First-principles data

H2S adsorbed on bare Si(100), with buckled dimers (p(2×2)), coverage 0.85 per nm², intact | r²SCAN+rVV10 (remark: at best metastable, as a reacted form is lower in r2SCAN+rVV10) | slab deformation energy 0.19 eV | E(adsorbate in adsorbed geometry) − E(relaxed free adsorbate) 0.02 eV | adsorbate-slab interaction energy, excluding deformation energies -1.22 eV | nonlocal vdW term of the adsorption energy -0.15 eV | ΔE_ZPE on adsorption 0.07 eV | highest-frequency harmonic mode of the adsorbate 2494 cm^-1
amorphous InGaZnO4 (a-InGaZnO4), Zn atom (bonded to 5 O; to 4 O without the defect; 2.65 Å from the defect) at interstitial H (charge -1; as a hydroxyl; nearest metals Ga at 2.6 Å, Zn at 2.6 Å, Zn at 2.7 Å, In at 3.0 Å and Ga at 3.2 Å) | LAK on r²SCAN geometries (remark: such values missed their lab check; a learned potential made the glass; it may ionize in a larger cell; metals trap two of the electrons, and in HSE06 such forms are almost never as stable as charge +1; includes a lasting rearrangement of the glass) | electric quadrupole interaction constant C_Q(⁶⁷Zn) 29.4 MHz
bare (010) surface of NiSi (space group Pnma, b < a and b < c), O atom (bonded to C, and to Si of the surface) of intact adsorbed acetic acid, coverage 0.89 per nm² | RPBE ΔSCF on r²SCAN+rVV10 geometries (remark: its lab check passed, but had no case like this; the thin slab distorts; the surface is metastable, as it has a lower form; at best metastable, as a reacted form is lower) | O 1s binding energy (referenced to the Fermi level, calibrated to one measured line) 531.59 eV
V_O–2Cl complex near the interface of a-Al2O3 on a-InGaZnO4, 0.2 Å into the amorphous InGaZnO4 from interface 1 | HSE06 (remark: one site in one model; a metastable level; the glass itself may hold the carrier; this method missed its lab check) | thermodynamic charge-state transition energy (+2/+1) measured from the valence band top of amorphous InGaZnO4 2.01 eV
isolated K atom dissolved in a-SiOC (9% C, no H), Fermi level at mid-gap | r²SCAN (remark: not checked against measurements; the glass is a bond-switching model) | preferred charge state 1 e
β-Si3N4 in P63/m, Sn on Si's site, charge -1, spin 1/2, about Cs symmetry, nucleus: Sn with 4 N at 2.03 to 2.11 Å, part of the defect and with the most spin | DD-PBE0 on HSE06 geometries (remark: this charge is never the stable one; the isotropic part lacks core polarization) | Fermi contact term of the ¹¹⁹Sn hyperfine interaction -11395 MHz | anisotropic part (A∥ − a)/2 of the ¹¹⁹Sn hyperfine interaction -201 MHz
a parallel bilayer of PtSe2 in AbC CaB stacking, sites lettered from the bottom, anions in capitals | LDA (remark: not checked against measurements; rough, as the gap is nearly or fully closed) | stacking energy relative to AbC AbC 176.43 meV per unit cell | d_int (distance between the layers' facing atomic planes) 3.616 Å
thermal ALD of NbSi2 on Si-terminated NbSi2(10-12) from NbCp(CO)4, then SiH4, then H2, doses: 10 Pa for 2 s then 100 Pa for 10 s then 100 Pa for 10 s, with 5 s purges | a mean-field microkinetic model on r²SCAN+rVV10//rev-vdW-DF2 (worse than guessing on published processes) (remark: this model missed its lab check; the model has no sink for the precursor's carbon, so any that stays limits growth; saturation is unsure, as dense layers rebuild the surface; no growth of NbSi2, with solid SiC favoured; that may be false, as this functional puts deposition too far uphill; not yet steady) | net Nb growth per cycle at 100 °C 0.00 atoms/nm² | net Si growth per cycle at 100 °C 0.00 atoms/nm²